Q: What does B1WC give for a neutral Cd vacancy defect in rhombohedral K4CdBi2 (R-3m) (28-atom simulation cell)?
A: The computed energy separation between the highest filled and lowest empty states is 0.661 eV, the net spin magnetisation per cell is 0.002 μB and the max. atomic spin moment ms is 0.000 μB.

Task: estimate the r²SCAN result for orthorhombic Ca2Pb (Pnma).
Answer: computed energy separation between the highest filled and lowest empty states 0.000 eV

Q: What does RS-DDH give for cubic Cs2AgTlF6 (Fm-3m)?
A: The computed energy separation between the highest filled and lowest empty states is 3.108 eV.

Task: estimate the LDA result for a Ga dopant on a Hg site (site 2 of 2) in monoclinic CdHg4Te5 (Cm) (1 out of 12).
Answer: computed energy separation between the highest filled and lowest empty states 0.000 eV

Q: What does r²SCAN give for a neutral S vacancy defect (site 1 of 6) in trigonal Hg4S3Se (P3m1) (48-atom simulation cell)?
A: The computed energy separation between the highest filled and lowest empty states is 0.140 eV.

Task: estimate the DD-RSH-CAM result for Li3VOF5 (P1).
Answer: computed energy separation between the highest filled and lowest empty states 9.409 eV and max. atomic spin moment ms 0.879 μB

Q: What does HSE06 give for a neutral Sb antisite on the Ga site (site 5 of 5) in triclinic Ga5Al2As4Sb3 (P1) (42-atom simulation cell)?
A: The computed energy separation between the highest filled and lowest empty states is 0.185 eV, the net spin magnetisation per cell is 0.000 μB and the max. atomic spin moment ms is 0.000 μB.

Q: What does LDA give for orthorhombic YSc2AlN4 (Cmmm)?
A: The computed energy separation between the highest filled and lowest empty states is 0.071 eV.

Q: What does HSE06 give for a neutral Te interstitial in Ge6SSe4Te (P1) (24-atom cell)?
A: The computed energy separation between the highest filled and lowest empty states is 0.000 eV.

Q: What does HSE06 give for a neutral Al vacancy (site 7 of 7) in Al7As2Sb5 (Cm) (42-atom cell)?
A: The computed energy separation between the highest filled and lowest empty states is 0.000 eV.

Task: estimate the HSE06 result for a Zn dopant on a Ga site (site 5 of 5) in trigonal InGa5As4Sb2 (P3m1) (1 out of 15).
Answer: computed energy separation between the highest filled and lowest empty states 0.000 eV

Q: What does PBEsol give for CoSnF6 (R-3)?
A: The computed energy separation between the highest filled and lowest empty states is 0.468 eV.

Task: estimate the LDA result for a neutral In antisite on the P site (site 6 of 8) in monoclinic InGa5Al2P8 (Pm) (32-atom simulation cell).
Answer: computed energy separation between the highest filled and lowest empty states 0.000 eV

Q: What does HSE06 give for a Cl dopant on a S site (site 4 of 5) in triclinic Ge4Sb4S5Te5 (P1) (1 out of 10)?
A: The computed energy separation between the highest filled and lowest empty states is 0.000 eV.

Q: What does r²SCAN+rVV10 give for C substituting for O in SrRu2O6 (P-31m) (16.7% C) (remark: doubtful: the cells may be in different spin or electronic states, so their differences needn't come from the stated change)?
A: The computed energy separation between the highest filled and lowest empty states is 0.000 eV.

Q: What does evGW0@r²SCAN give for Sn substituting for P in Na3InP2O8 (C2/m) (1 in 8)?
A: The computed energy separation between the highest filled and lowest empty states is 3.604 eV.

Task: estimate the rVV10 result for monoclinic Zr2Sn4S5ClSe6 (Pm) (two solute atoms near each other).
Answer: computed energy separation between the highest filled and lowest empty states 0.000 eV

Task: estimate the PBEsol result for Sn substituting for Cu in AgCu2PS4 (Pmn21) (1 in 8).
Answer: computed energy separation between the highest filled and lowest empty states 0.000 eV

Task: estimate the PBEsol result for V substituting for Cr in K2Cr2O7 (C2/c) (1 in 8).
Answer: computed energy separation between the highest filled and lowest empty states 0.201 eV

Q: What does DD-RSH-CAM give for a neutral Ba self-interstitial in rhombohedral NaBa3NbO6 (R-3c) (44-atom simulation cell)?
A: The computed energy separation between the highest filled and lowest empty states is 0.000 eV.

Task: estimate the HISS result for α-CuI2O6.
Answer: computed energy separation between the highest filled and lowest empty states 4.542 eV and max. atomic spin moment ms 0.816 μB

Task: estimate the r²SCAN result for a neutral C self-interstitial in monoclinic AcCN2F (P21/m) (40-atom simulation cell).
Answer: computed energy separation between the highest filled and lowest empty states 1.008 eV

Q: What does HSE06 give for a Be dopant on a Cd site in černýite (Cu2CdSnS4) (1 out of 4)?
A: The computed energy separation between the highest filled and lowest empty states is 1.072 eV.

Task: estimate the HSE06 result for tetragonal Pb3Sn2SSe4 (I4/mmm).
Answer: computed energy separation between the highest filled and lowest empty states 0.168 eV

Q: What does r²SCAN give for an Ir dopant on a Ti site in pseudobrookite MgTi2O5 (1 out of 12)?
A: The computed energy separation between the highest filled and lowest empty states is 0.749 eV.

Task: estimate the PBE0 result for As substituting for Sn in 4H-SnS2 (P63mc) (1 in 8).
Answer: computed energy separation between the highest filled and lowest empty states 0.000 eV

Task: estimate the BEEF-vdW result for a neutral Ge antisite on the Si site (site 3 of 3) in monoclinic SnGe12Si3 (Pm) (32-atom simulation cell).
Answer: computed energy separation between the highest filled and lowest empty states 0.017 eV

Task: estimate the DD-r²SCANH result for a Rh dopant on a Si site in tetragonal SiS2 (1 out of 8) (remark: doubtful: the run may have ended in a false, metastable or unconverged electronic or spin state).
Answer: computed energy separation between the highest filled and lowest empty states 0.000 eV

Task: estimate the PBEsol result for a neutral Cu interstitial in rhombohedral La2BiFeO6 (R3) (30-atom simulation cell).
Answer: computed energy separation between the highest filled and lowest empty states 0.000 eV

Q: What does HSE06+D3(BJ) give for a Bi dopant on a S site (site 2 of 4) in triclinic HfZr3S4Se4 (P1) (1 out of 8) (remark: doubtful: the cell isn't fully relaxed)?
A: The computed energy separation between the highest filled and lowest empty states is 0.000 eV.

Q: What does DD-RSH-CAM give for Si substituting for Al (site 1 of 4) in Al7P6As (Imm2) (1 in 14)?
A: The computed energy separation between the highest filled and lowest empty states is 0.000 eV.

Task: estimate the HSE06 result for AuBe5-type UNi5.
Answer: computed energy separation between the highest filled and lowest empty states 0.000 eV